Calculated properties

At the r2SCAN+rVV10 level, a slab model of the tetragonal HfO2 (101) surface (P42/nmc, free-standing, 5 cation layers) (indexed using lattice constants 3.6 × 3.6 × 5.2 Å, double-sided O adsorption as peroxo species, +4 O per face per lateral cell of 45 Å²) (remark: not checked against measurements; it may have no barrier to the lower form; only metastable) shows an average surface M–O_3c bond length of 2.10 Å, an average Bader charge on surface O atoms bonded to 3 cations of -1.30 e, an average surface M–O_4c bond length of 2.21 Å, an average Bader charge on surface O atoms bonded to 4 cations of -1.35 e, a mean bond length of peroxo O with 2 cation neighbors at the surface of 2.17 Å and a Bader charge of surface peroxo-O coordinated by 2 cations, averaged of -0.67 e.